Calculated properties

Within TASK, H interstitial adjacent to the Ga-terminated GaAs(001)/HfO₂ interface (2.5 Å into the GaAs from interface 2, the lower cation-terminated (001) face of GaAs against HfO2, bonded to 1 As at charge +1, bonded to 1 Ga at charge -1) (remark: one site in one model; a metastable level in HSE06; the same calculation in HSE06 missed its lab check) is found to have an Et − Ev (+1/0), GaAs of 1.08 eV.

an As vacancy near the interface of Al2O3 on As-terminated GaAs(001) (0.7 Å into the GaAs from interface 1, the upper As-terminated (001) face of GaAs against Al2O3, at a site bonded to 2 Al + 2 Ga) was studied in HSE06 (remark: one site in one model; one charge is only metastable; the defect moves or rebonds away from this site; includes a wider rearrangement of the stack; this method missed its lab check), where its Et − Ev (+1/0), GaAs equals -0.01 eV, its trap depth below the GaAs conduction band edge, +1/0 transition equals 1.26 eV, its thermodynamic transition level ε(+1/0) relative to the valence band maximum of amorphous Al₂O₃ equals 3.97 eV and its CTL (+1/0) depth below the a-Al₂O₃ CBM equals 1.47 eV.